DFT results

PBEsol on HSE06 bands with spin–orbit coupling gives Al₂GaP₃ (space group I-4m2) a hole mobility perpendicular to the c axis at 300 K of 136.8 cm2/V·s, a mobility of holes in the c direction at 300 K of 133.9 cm2/V·s, a μh along the stress axis at 300 K of 133.9 cm2/V·s and a mean hole mobility transverse to the applied stress at 300 K of 136.8 cm2/V·s. PBEsol on HSE06 bands with spin–orbit coupling predicts that ordered Sn₀.₁₂₅Ge₀.₁₂₅Si₀.₇₅ (space group P-42m) (remark: doubtful) has a hole mobility perpendicular to the c axis at 300 K of 2272 cm2/V·s, a mobility of holes in the c direction at 300 K of 1970 cm2/V·s, a mean μp within the strained plane at T = 300 K of 2272 cm2/V·s and a hole mobility μh normal to the plane of strain at 300 K of 1970 cm2/V·s. PBEsol on HSE06 bands with spin–orbit coupling gives Al₂AsGaP₂ (space group I-4m2) a hole mobility perpendicular to the c axis at 300 K of 187.6 cm2/V·s, a mobility of holes in the c direction at 300 K of 169.5 cm2/V·s, a mean μp within the strained plane at T = 300 K of 187.6 cm2/V·s and a hole mobility μh normal to the plane of strain at 300 K of 169.5 cm2/V·s. PBEsol on HSE06 bands with spin–orbit coupling gives AlAsSeZn (space group R3m) (remark: doubtful) a hole mobility perpendicular to the c axis at 300 K of 175.7 cm2/V·s, a mobility of holes in the c direction at 300 K of 53.39 cm2/V·s, a mean μp within the strained plane at T = 300 K of 175.7 cm2/V·s and a hole mobility μh normal to the plane of strain at 300 K of 53.39 cm2/V·s.